Ba2Si5N8 (space group Pmn2_1, #31), hydrogen interstitial (H_i)
functional: the study of a defect (r2SCAN, against HSE06's band edges)
defect formation enthalpy at mid-gap EF under the growth conditions most favourable to the defect: 1.63 eV
H⁺ interstitial formation energy at the valence band edge: -0.43 eV

MoSe2 doped with tantalum (10^20.6 cm⁻³) and oxygen (10^16.3 cm⁻³) and annealed at 675 °C following growth at 1100 °C in 10^−4 bar of hydrogen with anion share 0
functional: r2SCAN
remark: in holes, at the solubility limit
common logarithm of the doping limit per cubic centimetre: 20.98

Nb2O3Br4(100) (space group C2, #5)
functional: HSE06, with the vacuum from r2SCAN+rVV10
HSE06 ionisation potential (IP): 7.83 eV
depth of the HSE06 conduction band edge below the vacuum level at the most stable surface: 4.96 eV

SrRu2As2(001) (space group I4/mmm, #139), different surface termination
functional: DFT-PBE
surface formation energy: 0.77 J/m²